Calculated properties

crystal  space group  system  method  remark  result
m-hafnium(IV) oxide  -  rhodium-on-hafnium substitution, charge +1, spin 1, about C1 symmetry, nucleus: O with 1 Rh at 1.84 Å and 2 Hf at 2.31 to 2.33 Å, 1.84 Å from the atom with the most spin  PBEsol on HSE06 geometries  the sign means little, as η is near 1  CQ(¹⁷O) 2.76 MHz
GaAlSb2  #115  erbium-on-gallium substitution, atomically ordered alloy  r2SCAN+rVV10 with HSE06 band edges  -  sole stable charge state 0.00 e